First-principles data

formula  functional  total magnetic moment per atom [μB/atom]
polar orthorhombic zirconium dioxide  r2SCAN+rVV10  0.00